According to ωB97X-D3(BJ), the gas-phase oxygen transfer RuCl2(CO)2 + N2O → RuOCl2(CO)2 + N2 (remark: spin-contaminated; a ground state's spin is unsure) has a length of the newly formed Ru–O bond in the first product of 1.72 Å, a MBO(Ru–O) for the new bond in the first product of 1.76 and a Hirshfeld charge q(Ru) in the first product of 0.48 e.